{"compound": "KNb5O13", "space_group": "Fmmm", "system": "no spin", "method": "DFT-r2SCAN", "theoretical band gap [eV]": 2.16}
{"compound": "Gd17Bi7O36", "space_group": "P3m1", "method": "DFT-HSE06", "theoretical band gap [eV]": 3.52}